First-principles data

When cubic BN (F-43m) doped with Si on 1.56% of the N sites (1.3×10²¹ cm⁻³) (periodic array of neutral dopants, at the undoped r2SCAN lattice, site symmetry 3m, no spin-orbit coupling) is calculated with HSE06 on r²SCAN geometries (remark: not checked against measurements; another form is close in energy, and other methods may prefer it; one dopant per cell can't show mixed charge states), the number of delocalized host-band carriers per dopant atom is 0.00.
We ran HSE06 on r²SCAN geometries on rutile GeO₂ (P42/mnm) doped with Nb on 4.17% of the Ge sites (1.5×10²¹ cm⁻³) (periodic array of neutral dopants, at the undoped r2SCAN lattice, no spin-orbit coupling) (remark: not checked against measurements; one dopant per cell can't show mixed charge states) and found that its number of delocalized host-band carriers per dopant atom is 0.00.